| formula | symmetry | case | functional | remark | result |
|---|---|---|---|---|---|
| Ti2Au2AlGa | P-4m2 | - | PBEsol+DMFT | - | maximum long-time d-shell magnetic moment in the paramagnetic phase 0.060 Bohr magnetons; largest instantaneous d-shell moment m_inst 1.635 Bohr magnetons |
| HfRu3C | Pm-3m | +1.6% biaxial strain in the (110) plane | DFT (PBEsol) | - | mean density of states in a window of roughly ±0.2 eV centred on E_F 0.294 states/eV per atom; total energy per atom referenced to zero strain 11.60 meV atom⁻¹; average of the two in-plane principal stresses (tension taken as positive) 8.763 GPa |
| C8H4P2 | P2_1/c | - | DFT-LDA | doubtful | electron band mass 1.50 m₀ |
| AgHF2 | P63/mmc | +1.6% biaxial strain in the (0001) plane | r2SCAN meta-GGA | - | mean atomic volume 14 Å3/atom |
| Ta3Nb2CrC6 | P3m1 | - | PET-OMat-S (machine-learned potential) | without LO-TO splitting | highest-frequency Γ mode without LO–TO splitting 648 cm⁻¹ |
| LiBSe2 | I-42d | ε_[001] = -1.5%, uniaxial | HSE06 hybrid DFT | - | mean atomic volume 17 Å3/atom |
| NaLi2AcBi2 | P-3m1 | - | PET-OMat-S (machine-learned potential) | - | G_H 25.34 GPa; Hill-averaged Young's modulus 60.13 GPa; single-crystal elastic constant C11 70.27 GPa; single-crystal elastic constant C12 14.43 GPa; single-crystal elastic constant C13 15.31 GPa; single-crystal elastic constant C33 58.02 GPa |
| C6Br4O6Ru2 | C2/m | - | optB88-vdW | doubtful | electron band mass 3.67 m₀ |